DFT results

Task: estimate the r2SCAN+rVV10 result for ZrCl4 adsorbed on a full inhibitor layer of aniline (bound by aniline → C6H6N* + ½ H2; 2.0 per nm²) on bare W(110) (1.48 nm² cell) (remark: the reference layer relaxed to a lower form).
Answer: closest approach of the molecule's Zr to any surface W atom 3.06 Å, closest approach of the molecule's Cl to any surface W atom 2.49 Å, minimum Zr(molecule)–N(inhibitor) distance 1.99 Å, z(Zr, precursor) − z(top heavy atom, undisturbed layer) 0.5 Å and net Bader charge on the adsorbed molecule -0.56 e